Computed values

rhombohedral K<sub>2</sub>ClBr (R-3m) (+0.75% biaxial strain in the (0001) plane) was studied in GGA-PBEsol, where its strain-induced change in total energy equals 0.032 meV/atom and its mean in-plane stress σ<sub>∥</sub> (positive = tensile) equals 0.175 GPa. gahnite (ZnAl<sub>2</sub>O<sub>4</sub>) (+2.25% uniaxial strain along [111], other dimensions held) was studied in rigid-ion Morse (force field), where its strain-induced change in total energy equals 5.733 meV/atom and its stress along the uniaxial loading direction (positive for tension) equals 8.624 GPa. tetragonal lithium lutetium chloride (Li<sub>2</sub>LuCl<sub>5</sub>) (I4/m) (-2.25% uniaxial strain along [110], other dimensions held) was studied in MACE-MPA-0+D3(BJ) (machine-learned potential), where its strain-induced change in total energy equals 1.345 meV/atom and its stress along the uniaxial loading direction (positive for tension) equals -0.822 GPa. Within GGA-PBEsol, trigonal scandium indium aluminum oxide (ScInAl<sub>2</sub>O<sub>6</sub>) (P-3m1) (+1% uniaxial strain along [11-20]) is found to have a strain-induced change in total energy of 0.661 meV/atom and a stress along the uniaxial loading direction (positive for tension) of 2.120 GPa. tetragonal MoAg intermetallic (P4/mmm) (+1.2% biaxial strain in the (001) plane) was studied in AM05 (remark: doubtful), where its strain-induced change in total energy equals 5.729 meV/atom. wurtzite InP (P63mc) (+3.6% uniaxial strain along [0001]) was studied in PET-OMat-S (machine-learned potential), where its strain-induced change in total energy equals 11.31 meV/atom and its stress along the uniaxial loading direction (positive for tension) equals 3.735 GPa. PtNi7Si8 (Cm) (+1.5% uniaxial strain along [010]) was studied in MACE-MPA-0 (machine-learned potential), where its strain-induced change in total energy equals 0.503 meV/atom and its stress along the uniaxial loading direction (positive for tension) equals 0.864 GPa. Within r²SCAN, C54 RuAl<sub>2</sub> (-1% uniaxial strain along [100]) is found to have a strain-induced change in total energy of 1.519 meV/atom and a stress along the uniaxial loading direction (positive for tension) of -3.450 GPa.